{"compound": "tetragonal InMg2Rh3", "space_group": "P4/mmm", "method": "PET-OMat-S (machine-learned potential)", "elastic stiffness constant C44 [GPa]": 74.23, "polycrystalline Poisson's ratio ν (Hill average)": 0.279, "longitudinal acoustic velocity (polycrystalline average) [km s⁻¹]": 5.011, "transverse elastic wave velocity in the polycrystal [km s⁻¹]": 2.776, "Θ_D (elastic) [K]": 366.8}
{"compound": "tetragonal BaGa2GeMn", "space_group": "P4/mmm", "method": "MACE-MPA-0 (machine-learned potential)", "elastic stiffness constant C44 [GPa]": 13.91, "polycrystalline Poisson's ratio ν (Hill average)": 0.271, "longitudinal acoustic velocity (polycrystalline average) [km s⁻¹]": 3.986, "transverse elastic wave velocity in the polycrystal [km s⁻¹]": 2.233, "Θ_D (elastic) [K]": 262.6}
{"compound": "tetragonal CCoPdY2", "space_group": "P4/mmm", "method": "PET-OMat-S (machine-learned potential)", "elastic stiffness constant C44 [GPa]": 28.36, "polycrystalline Poisson's ratio ν (Hill average)": 0.303, "longitudinal acoustic velocity (polycrystalline average) [km s⁻¹]": 5.210, "transverse elastic wave velocity in the polycrystal [km s⁻¹]": 2.771, "Θ_D (elastic) [K]": 353.0}
{"compound": "rhombohedral As3Ga7P3Sb", "space_group": "R3m", "method": "GFN1-xTB (tight binding)", "elastic stiffness constant C44 [GPa]": 25.74, "polycrystalline Poisson's ratio ν (Hill average)": 0.299, "empirically estimated Vickers hardness [GPa]": 4.289, "longitudinal acoustic velocity (polycrystalline average) [km s⁻¹]": 4.649, "transverse elastic wave velocity in the polycrystal [km s⁻¹]": 2.489, "Θ_D (elastic) [K]": 287.0}
{"compound": "Al3B4N7", "space_group": "R3m", "method": "PET-OMat-S (machine-learned potential)", "elastic stiffness constant C44 [GPa]": 142.0, "polycrystalline Poisson's ratio ν (Hill average)": 0.234, "empirically estimated Vickers hardness [GPa]": 25.05, "longitudinal acoustic velocity (polycrystalline average) [km s⁻¹]": 12.02, "transverse elastic wave velocity in the polycrystal [km s⁻¹]": 7.085, "Θ_D (elastic) [K]": 1170}
{"compound": "tetragonal Pt2SrTa2", "space_group": "I4/mmm", "method": "PET-OMat-S (machine-learned potential)", "elastic stiffness constant C44 [GPa]": 42.06, "polycrystalline Poisson's ratio ν (Hill average)": 0.319, "longitudinal acoustic velocity (polycrystalline average) [km s⁻¹]": 3.514, "transverse elastic wave velocity in the polycrystal [km s⁻¹]": 1.813, "Θ_D (elastic) [K]": 214.2}
{"compound": "tetragonal ordered Ba0.5Sr1.5Zn", "space_group": "P4mm", "method": "SevenNet-0 (machine-learned potential)", "elastic stiffness constant C44 [GPa]": 5.86, "polycrystalline Poisson's ratio ν (Hill average)": 0.293, "longitudinal acoustic velocity (polycrystalline average) [km s⁻¹]": 2.668, "transverse elastic wave velocity in the polycrystal [km s⁻¹]": 1.442, "Θ_D (elastic) [K]": 140.2}
{"compound": "tetragonal Al2NP", "space_group": "P-4m2", "method": "PBEsol", "elastic stiffness constant C44 [GPa]": 83.80, "direction-averaged Drude plasma frequency [eV]": 1.656, "ω_p (basal plane) [eV]": 1.711, "Drude ħω_p (c-axis component) [eV]": 1.539, "product of resistivity and electron mean free path, averaged over directions [10⁻¹⁶ Ω m²]": 81.94, "ρλ figure of merit for basal-plane transport [10⁻¹⁶ Ω m²]": 67.79}
{"compound": "rhombohedral CaIn2O6Ti", "space_group": "R3", "method": "MACE-MPA-0+D3(BJ) (machine-learned potential)", "elastic stiffness constant C44 [GPa]": 52.74, "polycrystalline Poisson's ratio ν (Hill average)": 0.330, "longitudinal acoustic velocity (polycrystalline average) [km s⁻¹]": 6.376, "transverse elastic wave velocity in the polycrystal [km s⁻¹]": 3.209, "Θ_D (elastic) [K]": 460.1}
{"compound": "tetragonal GeTi2Zn", "space_group": "P4/mmm", "method": "PET-MAD-S 1.6 (machine-learned potential)", "elastic stiffness constant C44 [GPa]": 84.54, "polycrystalline Poisson's ratio ν (Hill average)": 0.303, "longitudinal acoustic velocity (polycrystalline average) [km s⁻¹]": 5.558, "transverse elastic wave velocity in the polycrystal [km s⁻¹]": 2.953, "Θ_D (elastic) [K]": 396.5}
{"compound": "hexagonal NiPZr", "space_group": "P-6m2", "method": "PET-OMat-S (machine-learned potential)", "elastic stiffness constant C44 [GPa]": 111.6, "polycrystalline Poisson's ratio ν (Hill average)": 0.267, "longitudinal acoustic velocity (polycrystalline average) [km s⁻¹]": 6.733, "transverse elastic wave velocity in the polycrystal [km s⁻¹]": 3.795, "Θ_D (elastic) [K]": 511.8}
{"compound": "trigonal Al8Ca3La", "space_group": "P3m1", "method": "MACE-MPA-0 (machine-learned potential)", "elastic stiffness constant C44 [GPa]": 39.73, "polycrystalline Poisson's ratio ν (Hill average)": 0.231, "longitudinal acoustic velocity (polycrystalline average) [km s⁻¹]": 6.123, "transverse elastic wave velocity in the polycrystal [km s⁻¹]": 3.620, "Θ_D (elastic) [K]": 429.2}
{"compound": "α-cristobalite germanium dioxide", "method": "r2SCAN", "elastic stiffness constant C44 [GPa]": 43.42, "highest phonon frequency at q = 0 for the cell used in the calculation [1/cm]": 940.3, "polycrystalline Poisson's ratio ν (Hill average)": 0.024, "longitudinal acoustic velocity (polycrystalline average) [km s⁻¹]": 3.472, "transverse elastic wave velocity in the polycrystal [km s⁻¹]": 2.425, "Θ_D (elastic) [K]": 320.3, "observed": "GeO2 (amorphous): Poisson's ratio 0.21, transverse speed of sound 2.21 km/s (290 K), Debye temperature 309 K (low-temperature limit); GeO2 (rutile, P42/mnm): longitudinal speed of sound 8.56 km/s (298 K)"}
{"compound": "rhombohedral BaCsIO6Sr", "space_group": "R3", "method": "PBEsol", "elastic stiffness constant C44 [GPa]": 17.19, "highest phonon frequency at q = 0 for the cell used in the calculation [1/cm]": 677.5, "mixing enthalpy with respect to R3 CsSr2O6I and R3 CsBa2O6I [meV/atom]": 2.409, "polycrystalline Poisson's ratio ν (Hill average)": 0.309, "longitudinal acoustic velocity (polycrystalline average) [km s⁻¹]": 3.884, "transverse elastic wave velocity in the polycrystal [km s⁻¹]": 2.041}
{"compound": "tetragonal MgPb2S2Se", "space_group": "I4/mmm", "method": "PET-MAD-S 1.6 (machine-learned potential)", "elastic stiffness constant C44 [GPa]": 4.62, "polycrystalline Poisson's ratio ν (Hill average)": 0.348}
{"compound": "tetragonal AgNiSc2", "space_group": "P4/mmm", "method": "SevenNet-0 (machine-learned potential)", "elastic stiffness constant C44 [GPa]": 21.04, "polycrystalline Poisson's ratio ν (Hill average)": 0.385, "longitudinal acoustic velocity (polycrystalline average) [km s⁻¹]": 4.366, "transverse elastic wave velocity in the polycrystal [km s⁻¹]": 1.886, "Θ_D (elastic) [K]": 241.1}